First-principles data

monoclinic ZrO2(-111) hydroxylated to 4.5 bridged OH groups/nm², surface Zr atom (bonded to 6 O, and to N of the adsorbate; 1.4 Å below the adsorbate-free surface's top heavy atom) beside intact adsorbed Zr(NMe2)4, coverage 0.75 per nm² / HSE06 ΔSCF on r2SCAN+rVV10 geometries (remark: its lab check passed, but had no case like this; its calibration, in a metal, may not carry over; a bond of the surface opens; less sure for a transition metal in a compound) / Zr 3d5/2 core ionization energy (relative to the vacuum level of the surface with no adsorbate, calibrated using one experimental peak): 186.05 eV